Si(111), with one H on each top Si atom, etch step (*Si)GeBr3 + H2O(g) → *SiH + GeBr3(OH)(g) (H2O breaking the last Ge-Si back bond), 1.15 nm² cell by HSE06-D3(BJ)//r²SCAN+rVV10 (remark: r2SCAN+rVV10 missed its lab check on barriers) → activation barrier (from the adsorbed state) 2.54 eV, transition-state energy (relative to the separated reactants) 2.30 eV, reverse barrier (from the adsorbed products) 1.87 eV, overall barrier (largest rise from any state to a later one, desorption included) 2.54 eV
α-quartz SiO2(0001) with 9.7 geminal silanols per nm², etch step (*O)SiF3 + HF(g) → *OH + SiF4(g) (HF breaking the last Si-O back bond, with a neighbouring group of the surface as the proton's relay; once the site has reacted with 1 HF), 1.44 nm² cell by ωB97M-V//r²SCAN+rVV10 (remark: r2SCAN+rVV10 missed its lab check on barriers; a higher saddle may lie on the way) → activation barrier (from the adsorbed state) 1.02 eV, transition-state energy (relative to the separated reactants) 0.52 eV, reverse barrier (from the adsorbed products) 1.10 eV
otherwise H-covered Si(001)-2×1, with its top two layers of Ge, reaction B2H6(g) → BH3* + BH3(g) (dissociative adsorption) at the two atoms of one dimer (bare Ge and bare Ge), 2.36 nm² cell by rev-vdW-DF2//r²SCAN+rVV10 (remark: r2SCAN+rVV10 missed its lab check on barriers; a lower path may exist; the products lie above the transition state; the saddle covers only part of the step) → activation barrier (from the adsorbed state) 0.61 eV, transition-state energy (relative to the separated reactants) 0.29 eV, overall barrier (largest rise from any state to a later one, desorption included) 1.16 eV